With r2SCAN+rVV10, we obtain for a free-standing (011) film of 5 cation layers cut from polar orthorhombic (Pmn21) HfO2 (indexed on a 3.4 × 5.1 × 3.8 Å cell, at +1.5% biaxial strain, bare) (remark: not checked against measurements; the k-mesh can miss a band edge) an ionization potential (IP) on the positive-polarization side of 7.32 eV, an IP on the negative side of the polarization of 7.32 eV, an E$_{vac}$ − E$_{CBM}$ at the positive polar face of 2.58 eV, an electron affinity (EA) on the face with negative polarisation charge of 2.59 eV and a theoretical band gap (counting any surface states) of 4.73 eV.